Simulation summary

Crystal, Symmetry, Theory, Result
YMoB3, P21/m, DFT (r2SCAN), EFG Vzz (Y) 3.93 ×10²¹ V/m²; EFG asymmetry parameter η at the Y site 0.83; EFG Vzz (Mo) -3.56 ×10²¹ V/m²; EFG asymmetry parameter η at the Mo site 0.29; absolute value of eQV_zz/h at the molybdenum nucleus 1.89 MHz; highest nuclear quadrupole resonance frequency of molybdenum 0.559 MHz
BaAg2SiTe2Se2, "C2, no. 5", r2SCAN+rVV10, EFG Vzz (Si) 0.72 ×10²¹ V/m²; EFG asymmetry parameter η at the Si site 0.60; EFG Vzz (Te) 38.4 ×10²¹ V/m²; EFG asymmetry parameter η at the Te site 0.79; EFG Vzz (Se) 24.5 ×10²¹ V/m²; EFG asymmetry parameter η at the Se site 0.66
LiCaGdS3, "C2/m, no. 12", DFT (r2SCAN), EFG Vzz (Li) -0.137 ×10²¹ V/m²; EFG asymmetry parameter η at the Li site 0.37; absolute value of eQV_zz/h at the lithium nucleus 0.132 MHz; highest nuclear quadrupole resonance frequency of lithium 0.068 MHz; EFG Vzz (Ca) 1.32 ×10²¹ V/m²; EFG asymmetry parameter η at the Ca site 0.91
Sc7SnS5, Cmcm, DFT (r2SCAN), EFG Vzz (Sn) 6.83 ×10²¹ V/m²; EFG asymmetry parameter η at the Sn site 0.49
Bi2MgO4, "C2/m, no. 12", DFT (r2SCAN), EFG Vzz (Bi) -60.5 ×10²¹ V/m²; EFG asymmetry parameter η at the Bi site 0.37; absolute value of eQV_zz/h at the bismuth nucleus 618 MHz; highest nuclear quadrupole resonance frequency of bismuth 102 MHz; EFG Vzz (Mg) -2.12 ×10²¹ V/m²; EFG asymmetry parameter η at the Mg site 0.76
Cs6TlAs3, P21/m, r2SCAN+rVV10, EFG Vzz (Tl) 54.1 ×10²¹ V/m²; EFG asymmetry parameter η at the Tl site 0.12
Sc3Al, "Immm, no. 71", DFT (r2SCAN), EFG Vzz (Al) 0.53 ×10²¹ V/m²; EFG asymmetry parameter η at the Al site 0.28; absolute value of eQV_zz/h at the aluminum nucleus 1.87 MHz; highest nuclear quadrupole resonance frequency of aluminum 0.554 MHz
La8IrPt2C, "P2/m, no. 10", DFT (r2SCAN), EFG Vzz (C) 0.48 ×10²¹ V/m²; EFG asymmetry parameter η at the C site 0.06
BaEu2Mn2O7, Cmcm, r2SCAN+U, EFG Vzz (Ba) 7.04 ×10²¹ V/m²; EFG asymmetry parameter η at the Ba site 0.05; absolute value of eQV_zz/h at the barium nucleus 40.2 MHz; highest nuclear quadrupole resonance frequency of barium 20.1 MHz; EFG Vzz (Mn) 1.69 ×10²¹ V/m²; EFG asymmetry parameter η at the Mn site 0.08
PaGeO4Br, "C2/m, no. 12", DFT (r2SCAN), EFG Vzz (Br) -12.9 ×10²¹ V/m²; EFG asymmetry parameter η at the Br site 0.96; absolute value of eQV_zz/h at the bromine nucleus 96.2 MHz; highest nuclear quadrupole resonance frequency of bromine 55.0 MHz
ZnPSeS2, C2/m, r2SCAN+rVV10, EFG Vzz (Zn) -1.28 ×10²¹ V/m²; EFG asymmetry parameter η at the Zn site 0.94; absolute value of eQV_zz/h at the zinc nucleus 3.78 MHz; highest nuclear quadrupole resonance frequency of zinc 1.01 MHz; EFG Vzz (P) -0.68 ×10²¹ V/m²; EFG asymmetry parameter η at the P site 0.12
TiNi6Cu, "P4/mmm, no. 123", DFT (r2SCAN), EFG Vzz (Ti) -1.39 ×10²¹ V/m²; EFG asymmetry parameter η at the Ti site 0.00; absolute value of eQV_zz/h at the titanium nucleus 8.32 MHz; highest nuclear quadrupole resonance frequency of titanium 1.78 MHz; EFG Vzz (Cu) 0.45 ×10²¹ V/m²; EFG asymmetry parameter η at the Cu site 0.00